formula  symmetry  method  theoretical E_g,dir^TASK − E_g,fund^TASK [eV]
In2WO4 (indium tungsten oxide)  No. 164  TASK  0.45